## Sr2SbI [R-3m], temperature: 900, bands: hse06, carriers: electrons, doping: 19
AMSET without the carriers' screening of phonons (r2SCAN's bands fitted to HSE06's, with spin-orbit coupling) results
μn at 900 K from AMSET: 10 cm²/Vs
AMSET electron mobility along the second-best axis at 900 K: 10 cm²/Vs
relative contribution of polar optical phonons to electron scattering in the pure crystal at 900 K: 97 %
1/τ_POP (electrons, pure crystal, 900 K): 397.8 per ps
AMSET-calculated mobility at 900 K for an electron concentration of 10¹⁹ cm⁻³: 10 cm²/Vs
electrical conductivity at an electron concentration of 10¹⁹ cm⁻³ and 900 K (AMSET): 16 S/cm

## BaBe2As2 (barium beryllium arsenide) [No. 139], (105) slab
r2SCAN+rVV10 results
surface energy per unit area: 0.75 J m⁻²

## Cs2RbO (cesium rubidium oxide) [No. 164], (01-12) slab
r2SCAN+rVV10 results
work function Φ: 2.14 eV

## Cs3SbTe4 (021) surface [No. 62]
r2SCAN+rVV10 results
surface energy per unit area: 0.26 J m⁻²